First-principles data

compound & symmetry & case & theory & atomic volume [Å³ per atom] \\
\hline
Hf$_{3}$Nb$_{2}$WN$_{6}$ & Cmmm & at 20 GPa & PET-MAD-S 1.6 (machine-learned potential) & 10.3 \\
Si$_{3}$Ge$_{2}$Sn & P3m1 & -0.5% biaxial strain in the (0001) plane & DFT-LDA & 22.1 \\